First-principles data

Formula, Symmetry, Functional, Remark, Magnetic moment per atom [Bohr magnetons per atom]
eta-carbide-type Ti4Ni2O, -, r²SCAN, -, 0.4
BaNiF4, Cmc2_1, r2SCAN+D4, in its own antiferromagnetic order, 0.0